r²SCAN predicts that Li2BeCl4 (Pnma) has a volumetric mass density of 2.07 g cm⁻³, an energy above the convex hull of competing phases of -11 meV atom⁻¹ and a crystal binding energy relative to isolated atoms of 3.64 eV/atom.
BEEF-vdW, on RPBE's structures predicts that Mg2PdAg(001) (P4/mmm) (slab: large) has a ΔE_ads of H* (DFT, BEEF-vdW) of 0.01 eV, a CO adsorption energy (BEEF-vdW) of -0.47 eV and a BEEF-vdW adsorption energy difference E_ads(H) − E_ads(CO) of 0.48 eV.
r2SCAN+U predicts that CaNi7Ge12O32 (Cm) (remark: the magnetic order is undecided) has a net magnetic moment μ of 0.04 μB/atom.
r²SCAN gives Li2Mo3S4 (P1) a volumetric mass density of 4.81 g cm⁻³, an energy above the convex hull of competing phases of -18 meV atom⁻¹ and a crystal binding energy relative to isolated atoms of 4.62 eV/atom.
r2SCAN+rVV10 gives YRh2(21-30) (P6_3/mmc) a work function Φ of 3.71 eV.
r2SCAN+D4 gives the (0001) surface of Ta3Te2 (P-3m1) a surface energy per unit area of 0.16 J/m^2.
r2SCAN+rVV10 predicts that SbTe2Se6(20-1) (C2/m) has a work function Φ of 5.43 eV.
r²SCAN predicts that Zr6AuIn(210) (Pm-3) has a surface energy per unit area of 1.80 J/m^2.